| crystal | symmetry | case | theory | remark | result |
|---|---|---|---|---|---|
| WSe2 | - | 2D sheet | HSEsol | - | valence band maximum below the vacuum level 5.59 eV |
| monoclinic ordered In0.6Ga0.2Al0.2As0.2Sb0.8 | Pm | - | r2SCAN | doubtful: the k-mesh, or the interpolation on it, may be too coarse | lattice parameter along the a axis 7.716 Å; b lattice parameter 4.486 Å |